RPBE//rev-vdW-DF2 gives NH₃* → NH₂* + H* on the Mo/N-terminated β-Mo₂N(001) surface (remark: not checked against measurements; the program warned about an electronic state) a reaction energy with each species adsorbed separately of -0.05 eV.